DFT results

crystal, method, remark, result, experimental value
3C-SiC (110) covered by Re, r2SCAN with HSE06 band edges, this method failed its lab check, electron barrier 0.48 eV; hole barrier 1.74 eV, "Re on SiC (6H): Schottky barrier for electrons 0.8 eV (single crystal, (0001) face, 298 K, n-type, Si-face, XPS)"
4H-SiC/amorphous Ca0.6Hf0.4O1.4 interface, dielectric-dependent PBE0, a learned potential made the glass, calculated insulator gap 5.956 eV, -
α-Ga2O3 (0001) covered by VZn3, r²SCAN, -, interface energy 1.59 J/m², -
GaAs (100) covered by PtAl2, r²SCAN, -, interface energy 1.00 J/m², -
orthorhombic TcP3 (100)/rhombohedral Ca2PI (10-11) stack, r2SCAN+rVV10 with HSE06 band edges, -, valence offset (film less substrate) 0.38 eV; conduction offset (film less substrate) -1.00 eV, -
orthorhombic AlInN2 (110) [wurtzite (10-10)]/tetragonal BiOI (001) stack, r2SCAN+rVV10 with HSE06 band edges, -, valence offset (film less substrate) 1.22 eV, -
trigonal HfS2 (0001)/hexagonal ZnS (10-10) stack, r2SCAN+rVV10 with HSE06 band edges, -, valence offset (film less substrate) -0.72 eV; conduction offset (film less substrate) -2.31 eV, -
TaN (10-11) [P-6m2]/cubic La2O3 (110), r2SCAN+rVV10, this method failed a lab check: work of separation, work of separation 2.82 J/m², -
P6/mmm AlB2(0001) on R-3m Cs2O(0001), r2SCAN+rVV10, this method failed a lab check: work of separation, work of separation 0.55 J/m², -
ZnO (000-1) covered by CaMg2, r²SCAN, -, interface energy -6.20 J/m², -
monoclinic As2Te3 (201)/cubic LiCl (100) stack, r2SCAN+rVV10 with HSE06 band edges, -, valence offset (film less substrate) 2.96 eV; conduction offset (film less substrate) -4.27 eV, -
face-centered cubic Au (100) on a tetragonal BaWO4 (001) substrate, r2SCAN+rVV10 with HSE06 band edges, this method failed a lab check: a barrier's change between two metals on one substrate, electron barrier 2.54 eV; hole barrier 3.67 eV, -